Simulation summary

Mn2FePtNi4 (space group Cmmm, #65); PBEsol (remark: doubtful: it relaxed to a cell whose proportions differ from the given one's by over 8%); enthalpy of mixing ΔH_mix from the Cmmm end members Mn3PtNi4 and Fe3PtNi4: 17.55 meV per atom; Poisson's ratio νH in the Hill approximation: 0.288; polycrystalline longitudinal elastic wave velocity vl: 5.243 km/s; polycrystalline transverse sound velocity: 2.862 km/s; Debye temperature derived from elastic moduli: 420.7 K